Computed values

At the DD-RSH-CAM level, the Pt_{In} defect in wurtzite indium nitride (remark: an unsure finite-size correction; a lower state may be missing; this method missed its lab check on levels) shows a zero-phonon transition energy for electron capture by the q = +3 defect of 0.36 eV, a structural relaxation energy after a defect of charge +3 captures an electron of 0.41 eV, a ⟨ħω⟩ (e⁻ capture, initial q = +3) of 60 meV, a HR factor S, lower limit (e⁻ capture, charge state +3) of 6.7 and a classical activation energy for non-radiative electron capture by a centre of charge +3 of 0.00 eV.
According to hybrid DFT (HSE06), the Hf_{Mg} defect in ordered Mg0.25Zn0.75Se (P-43m) (an ordered alloy) has a zero-phonon line for hole capture in charge state +1 of 1.89 eV, a relaxation energy E_rel (hole capture, initial charge +1) of 0.32 eV, a mean phonon energy of the q → q + 1 hole-capture transition with q = +1 of 24 meV, a lower bound on the HR factor for hole capture at charge +1 of 13.3, a classical barrier height E_b for nonradiative h⁺ capture at q = +1 of 1.88 eV and a PL peak position for radiative hole capture by the +1 charge state of 1.56 eV.
At the hybrid DFT (HSE06) level, the Au_{Al} defect in ordered Ga0.875Al0.125As (F-43m) (an ordered alloy) (remark: may be too deep) shows a zero-phonon line for hole capture in charge state -2 of 0.88 eV, a relaxation energy E_rel (hole capture, initial charge -2) of 0.11 eV, a mean phonon energy of the q → q + 1 hole-capture transition with q = -2 of 24 meV, a lower bound on the HR factor for hole capture at charge -2 of 4.8, a classical barrier height E_b for nonradiative h⁺ capture at q = -2 of 1.29 eV and a PL peak position for radiative hole capture by the -2 charge state of 0.77 eV.
At the hybrid DFT (HSE06) level, the Ag_{Hf} defect in CdI2-type hafnium disulfide (remark: a lower state may be missing) shows a zero-phonon transition energy for electron capture by the q = -1 defect of 0.96 eV, a structural relaxation energy after a defect of charge -1 captures an electron of 0.50 eV, a ⟨ħω⟩ (e⁻ capture, initial q = -1) of 29 meV, a HR factor S, lower limit (e⁻ capture, charge state -1) of 17.4, a classical activation energy for non-radiative electron capture by a centre of charge -1 of 0.10 eV and a luminescence band maximum for radiative capture of an electron by the defect with charge -1 of 0.46 eV.
At the hybrid DFT (HSE06) level, the P_{F} defect in cubic calcium fluoride shows a zero-phonon line for hole capture in charge state +1 of 4.95 eV, a relaxation energy E_rel (hole capture, initial charge +1) of 2.81 eV, a mean phonon energy of the q → q + 1 hole-capture transition with q = +1 of 34 meV, a lower bound on the HR factor for hole capture at charge +1 of 83.2, a classical barrier height E_b for nonradiative h⁺ capture at q = +1 of 0.41 eV and a PL peak position for radiative hole capture by the +1 charge state of 2.14 eV.
At the r2SCAN with HSE06 band edges level, the Cr_{Mg} defect in ordered Mg0.5Zn0.5O (Pmc2_1) (an ordered alloy) (remark: this method missed its lab check on levels) shows a zero-phonon line for hole capture in charge state +1 of 2.16 eV, a relaxation energy E_rel (hole capture, initial charge +1) of 1.18 eV, a mean phonon energy of the q → q + 1 hole-capture transition with q = +1 of 66 meV, a lower bound on the HR factor for hole capture at charge +1 of 17.9, a classical barrier height E_b for nonradiative h⁺ capture at q = +1 of 0.21 eV and a FWHM at 300 K of the luminescence from hole capture by a centre of charge +1 of 0.71 eV.
At the hybrid DFT (HSE06) level, Re on Ga's site in luzonite Ga3AlAs4 (P-43m) (an ordered alloy) shows a zero-phonon transition energy for electron capture by the q = +1 defect of 1.24 eV, a structural relaxation energy after a defect of charge +1 captures an electron of 0.07 eV, a luminescence band maximum for radiative capture of an electron by the defect with charge +1 of 1.17 eV and a spectral width of the emission at T = 300 K (e⁻ capture, initial q = +1) of 0.14 eV.
At the r2SCAN with HSE06 band edges level, the Ti_{In} defect in ordered In0.5Al0.5P (P-4m2) (remark: this method missed its lab check on levels) shows a zero-phonon transition energy for electron capture by the q = +1 defect of 1.30 eV, a structural relaxation energy after a defect of charge +1 captures an electron of 0.19 eV, a ⟨ħω⟩ (e⁻ capture, initial q = +1) of 40 meV, a HR factor S, lower limit (e⁻ capture, charge state +1) of 4.6, a classical activation energy for non-radiative electron capture by a centre of charge +1 of 1.67 eV and a spectral width of the emission at T = 300 K (e⁻ capture, initial q = +1) of 0.25 eV.
At the hybrid DFT (HSE06) level, the P_{Al} defect in ordered AlSb0.75As0.25 (P-43m) (an ordered alloy) shows a zero-phonon transition energy for electron capture by the q = +1 defect of 0.78 eV, a structural relaxation energy after a defect of charge +1 captures an electron of 0.19 eV, a ⟨ħω⟩ (e⁻ capture, initial q = +1) of 23 meV, a HR factor S, lower limit (e⁻ capture, charge state +1) of 8.0, a classical activation energy for non-radiative electron capture by a centre of charge +1 of 0.48 eV and a luminescence band maximum for radiative capture of an electron by the defect with charge +1 of 0.60 eV.
According to hybrid DFT (HSE06), interstitial Ru in InAl3P4 (P-43m) (an ordered alloy) (remark: a lower state may be missing; this method missed its lab check on levels) has a zero-phonon line for hole capture in charge state 0 of 1.25 eV, a relaxation energy E_rel (hole capture, initial charge 0) of 0.25 eV, a mean phonon energy of the q → q + 1 hole-capture transition with q = 0 of 35 meV, a lower bound on the HR factor for hole capture at charge 0 of 7.3, a classical barrier height E_b for nonradiative h⁺ capture at q = 0 of 0.97 eV and a PL peak position for radiative hole capture by the 0 charge state of 0.99 eV.
According to hybrid DFT (HSE06), the Pt_{Ta} defect in ferroelectric lithium tantalate (remark: a charge may not be stable) has a zero-phonon transition energy for electron capture by the q = 0 defect of 3.91 eV, a structural relaxation energy after a defect of charge 0 captures an electron of 0.88 eV, a ⟨ħω⟩ (e⁻ capture, initial q = 0) of 88 meV, a HR factor S, lower limit (e⁻ capture, charge state 0) of 10.1, a classical activation energy for non-radiative electron capture by a centre of charge 0 of 2.59 eV and a luminescence band maximum for radiative capture of an electron by the defect with charge 0 of 3.03 eV.
According to DD-RSH-CAM, the Sc_{Ge} defect in rutile germanium dioxide (P4_2/mnm) (remark: a charge may not be stable; this method missed its lab check on levels) has a zero-phonon transition energy for electron capture by the q = 0 defect of 3.77 eV, a structural relaxation energy after a defect of charge 0 captures an electron of 1.54 eV, a ⟨ħω⟩ (e⁻ capture, initial q = 0) of 62 meV, a HR factor S, lower limit (e⁻ capture, charge state 0) of 25.0, a classical activation energy for non-radiative electron capture by a centre of charge 0 of 0.81 eV and a luminescence band maximum for radiative capture of an electron by the defect with charge 0 of 2.23 eV.
At the r2SCAN with HSE06 band edges level, the Sb_{Ga} defect in ordered Ga0.25Al0.75P (P-43m) (an ordered alloy) shows a zero-phonon transition energy for electron capture by the q = +2 defect of 1.22 eV, a structural relaxation energy after a defect of charge +2 captures an electron of 0.25 eV, a ⟨ħω⟩ (e⁻ capture, initial q = +2) of 41 meV, a HR factor S, lower limit (e⁻ capture, charge state +2) of 6.2, a classical activation energy for non-radiative electron capture by a centre of charge +2 of 0.92 eV and a spectral width of the emission at T = 300 K (e⁻ capture, initial q = +2) of 0.30 eV.
At the hybrid DFT (HSE06) level, the Au_{i} defect in α-beryllium oxide (remark: a lower state may be missing; the carriers may be the host's own; a charge may not be stable; this method missed its lab check on levels) shows a zero-phonon line for hole capture in charge state 0 of 5.88 eV, a relaxation energy E_rel (hole capture, initial charge 0) of 1.35 eV, a PL peak position for radiative hole capture by the 0 charge state of 4.53 eV and a FWHM at 300 K of the luminescence from hole capture by a centre of charge 0 of 0.83 eV.
At the hybrid DFT (HSE06) level, Ba on Al's site in GaAlSb2 (P-4m2) (an ordered alloy) (remark: a charge may not be stable; not checked against measurements) shows a zero-phonon transition energy for electron capture by the q = 0 defect of 0.71 eV, a structural relaxation energy after a defect of charge 0 captures an electron of 0.30 eV, a ⟨ħω⟩ (e⁻ capture, initial q = 0) of 11 meV, a classical activation energy for non-radiative electron capture by a centre of charge 0 of 0.14 eV, a luminescence band maximum for radiative capture of an electron by the defect with charge 0 of 0.41 eV and a spectral width of the emission at T = 300 K (e⁻ capture, initial q = 0) of 0.30 eV.
At the r2SCAN with HSE06 band edges level, the Au_{Al} defect in YAG (YAG) (on the 24d site with 4 O neighbours at a mean 1.77 Å) shows a zero-phonon transition energy for electron capture by the q = 0 defect of 3.29 eV, a structural relaxation energy after a defect of charge 0 captures an electron of 1.67 eV, a ⟨ħω⟩ (e⁻ capture, initial q = 0) of 59 meV, a HR factor S, lower limit (e⁻ capture, charge state 0) of 28.5, a classical activation energy for non-radiative electron capture by a centre of charge 0 of 0.39 eV and a spectral width of the emission at T = 300 K (e⁻ capture, initial q = 0) of 0.82 eV.
At the hybrid DFT (HSE06) level, the Mo_{i} defect in tungstenite (tungsten disulfide) (P6_3/mmc) (remark: a lower state may be missing; this method missed its lab check on levels) shows a zero-phonon transition energy for electron capture by the q = +2 defect of 1.12 eV, a structural relaxation energy after a defect of charge +2 captures an electron of 0.07 eV, a luminescence band maximum for radiative capture of an electron by the defect with charge +2 of 1.05 eV and a spectral width of the emission at T = 300 K (e⁻ capture, initial q = +2) of 0.14 eV.
At the r2SCAN with HSE06 band edges level, the Nb_{Al} defect in ordered Ga0.75Al0.25P (P-43m) (an ordered alloy) shows a zero-phonon transition energy for electron capture by the q = +1 defect of 1.58 eV, a structural relaxation energy after a defect of charge +1 captures an electron of 0.11 eV and a spectral width of the emission at T = 300 K (e⁻ capture, initial q = +1) of 0.18 eV.
According to DD-RSH-CAM, interstitial P in Al8SbAs7 (F-43m) (an ordered alloy) (remark: a lower state may be missing; a charge may not be stable; this method missed its lab check on levels) has a zero-phonon line for hole capture in charge state 0 of 0.90 eV.
According to hybrid DFT (HSE06), the Ti_{i} defect in zinc blende ZnS (remark: a lower state may be missing; this method missed its lab check on levels) has a zero-phonon line for hole capture in charge state +1 of 1.96 eV, a relaxation energy E_rel (hole capture, initial charge +1) of 0.31 eV, a mean phonon energy of the q → q + 1 hole-capture transition with q = +1 of 35 meV, a lower bound on the HR factor for hole capture at charge +1 of 8.9, a classical barrier height E_b for nonradiative h⁺ capture at q = +1 of 2.17 eV and a PL peak position for radiative hole capture by the +1 charge state of 1.65 eV.
According to DD-RSH-CAM, the Sr_{Zn} defect in zinc blende ZnSe (F-43m) (remark: not converged with the cell's size) has a zero-phonon transition energy for electron capture by the q = +1 defect of 2.53 eV, a structural relaxation energy after a defect of charge +1 captures an electron of 0.66 eV, a ⟨ħω⟩ (e⁻ capture, initial q = +1) of 18 meV, a classical activation energy for non-radiative electron capture by a centre of charge +1 of 1.33 eV, a luminescence band maximum for radiative capture of an electron by the defect with charge +1 of 1.87 eV and a spectral width of the emission at T = 300 K (e⁻ capture, initial q = +1) of 0.44 eV.
At the r2SCAN+rVV10 with HSE06 band edges level, a vanadium substitutional on magnesium in ordered Mg0.75Cd0.25Te (P-43m) (an ordered alloy) (remark: this method missed its lab check on levels) shows a zero-phonon transition energy for electron capture by the q = +1 defect of 1.50 eV, a structural relaxation energy after a defect of charge +1 captures an electron of 0.31 eV, a ⟨ħω⟩ (e⁻ capture, initial q = +1) of 21 meV, a HR factor S, lower limit (e⁻ capture, charge state +1) of 14.8, a classical activation energy for non-radiative electron capture by a centre of charge +1 of 1.14 eV and a spectral width of the emission at T = 300 K (e⁻ capture, initial q = +1) of 0.31 eV.
According to DD-RSH-CAM, the Cr_{As} defect in α-arsenic triselenide (on the 4e site with 3 Se neighbours at a mean 2.42 Å) (remark: this method missed its lab check on levels) has a zero-phonon transition energy for electron capture by the q = 0 defect of 1.19 eV, a structural relaxation energy after a defect of charge 0 captures an electron of 0.33 eV, a ⟨ħω⟩ (e⁻ capture, initial q = 0) of 25 meV, a HR factor S, lower limit (e⁻ capture, charge state 0) of 13.5, a classical activation energy for non-radiative electron capture by a centre of charge 0 of 0.56 eV and a luminescence band maximum for radiative capture of an electron by the defect with charge 0 of 0.86 eV.
At the r2SCAN with HSE06 band edges level, the Ar_{i} defect in hafnium silicate (I4_1/amd) (remark: the carriers may be the host's own; a lower state may be missing; the guest may have taken a host atom's site) shows a zero-phonon transition energy for electron capture by the q = +2 defect of 5.34 eV, a structural relaxation energy after a defect of charge +2 captures an electron of 3.94 eV and a spectral width of the emission at T = 300 K (e⁻ capture, initial q = +2) of 1.36 eV.
According to DD-RSH-CAM, the Ag_{i} defect in C-type lanthanum oxide (remark: a lower state may be missing; the carriers may be the host's own; a charge may not be stable; this method missed its lab check on levels) has a zero-phonon transition energy for electron capture by the q = +2 defect of 4.71 eV, a structural relaxation energy after a defect of charge +2 captures an electron of 1.46 eV, a luminescence band maximum for radiative capture of an electron by the defect with charge +2 of 3.25 eV and a spectral width of the emission at T = 300 K (e⁻ capture, initial q = +2) of 0.73 eV.
At the hybrid DFT (HSE06) level, the Au_{Mg} defect in tetragonal magnesium fluoride shows a zero-phonon line for hole capture in charge state -1 of 5.37 eV, a relaxation energy E_rel (hole capture, initial charge -1) of 1.71 eV, a mean phonon energy of the q → q + 1 hole-capture transition with q = -1 of 57 meV, a lower bound on the HR factor for hole capture at charge -1 of 30.0, a classical barrier height E_b for nonradiative h⁺ capture at q = -1 of 1.95 eV and a PL peak position for radiative hole capture by the -1 charge state of 3.66 eV.
According to r2SCAN with HSE06 band edges, the Fe_{Zr} defect in orthorhombic lead zirconate (remark: this method missed its lab check on levels) has a zero-phonon line for hole capture in charge state -2 of 2.79 eV, a relaxation energy E_rel (hole capture, initial charge -2) of 0.90 eV, a mean phonon energy of the q → q + 1 hole-capture transition with q = -2 of 64 meV, a lower bound on the HR factor for hole capture at charge -2 of 14.1, a classical barrier height E_b for nonradiative h⁺ capture at q = -2 of 1.00 eV and a FWHM at 300 K of the luminescence from hole capture by a centre of charge -2 of 0.61 eV.
At the DD-RSH-CAM level, the Mn_{Al} defect in ordered AlSb0.5As0.5 (P-4m2) (an ordered alloy) (remark: this method missed its lab check on levels) shows a zero-phonon transition energy for electron capture by the q = 0 defect of 1.03 eV, a structural relaxation energy after a defect of charge 0 captures an electron of 0.20 eV, a ⟨ħω⟩ (e⁻ capture, initial q = 0) of 35 meV, a HR factor S, lower limit (e⁻ capture, charge state 0) of 5.7, a classical activation energy for non-radiative electron capture by a centre of charge 0 of 0.88 eV and a luminescence band maximum for radiative capture of an electron by the defect with charge 0 of 0.83 eV.
At the hybrid DFT (HSE06) level, the Mn_{Ti} defect in tetragonal barium titanate (P4mm) (remark: the perfect host is probably unstable at 0 K; this method missed its lab check on levels) shows a zero-phonon transition energy for electron capture by the q = 0 defect of 1.85 eV, a structural relaxation energy after a defect of charge 0 captures an electron of 1.77 eV, a ⟨ħω⟩ (e⁻ capture, initial q = 0) of 69 meV, a HR factor S, lower limit (e⁻ capture, charge state 0) of 25.6 and a classical activation energy for non-radiative electron capture by a centre of charge 0 of 0.00 eV.
According to hybrid DFT (HSE06), the Ir_{B} defect in zinc blende boron arsenide has a zero-phonon transition energy for electron capture by the q = +1 defect of 1.14 eV.
According to r2SCAN with HSE06 band edges, interstitial Au in rhombohedral YOF (R-3m) (remark: a lower state may be missing; the guest may have taken a host atom's site) has a zero-phonon line for hole capture in charge state -1 of 3.83 eV, a relaxation energy E_rel (hole capture, initial charge -1) of 1.94 eV and a FWHM at 300 K of the luminescence from hole capture by a centre of charge -1 of 0.78 eV.